Simulation summary

t-lithium iron dioxide (Pna2$_1$, #33) was studied in r²SCAN+U, where its hole mass along the b-axis equals 3.4 m0, its effective mass of holes in the c direction equals 3.8 m0 and its hole eff. mass (a direction) equals 4.2 m0.

BaPt$_3$Ge$_3$ (Pm-3n, #223) was studied in r²SCAN, where its Fermi-level DOS projected onto Ba 5d orbitals (per eV per Ba atom) equals 0.56, its Fermi-level DOS projected onto Pt 5d orbitals (per eV per Pt atom) equals 0.26, its Fermi-level DOS projected onto Ge 4s orbitals (per eV per Ge atom) equals 0.060 and its Fermi-level DOS projected onto Ge 4p orbitals (per eV per Ge atom) equals 0.51.

Within r²SCAN, La2MgC (P63/mmc) is found to have an enthalpy of formation of -0.11 eV/atom.

Within r²SCAN, Sc$_4$IrGe$_8$ (Pmm2, #25) is found to have a Fermi-level density of states g(E$_F$) in the presence of SOC of 0.36 per eV per atom.

Within r²SCAN, Cu$_6$Au$_5$Ga (Cmmm, #65) is found to have an interband ε$_2$ averaged over 800–2500 nm of 24.

Fr$_4$Ca$_3$H$_{10}$ (I4/mmm, #139) was studied in r²SCAN, where its theoretical electronic band gap equals 3.18 eV.

BaSr$_2$Mg$_2$ (P4/mbm, #127) was studied in r²SCAN, where its mean Ba Bader volume equals 47.0 Å³, its mean Sr Bader volume equals 29.7 Å³ and its mean Mg Bader volume equals 58.0 Å³.

Hf3N4 (R-3m) was studied in r²SCAN, where its in-plane (ab) hole effective mass equals 0.51 m0 and its effective mass of holes in the c direction equals 0.35 m0.